YInS₂ (space group R3̄m) | PBEsol | bulk modulus B0 48 GPa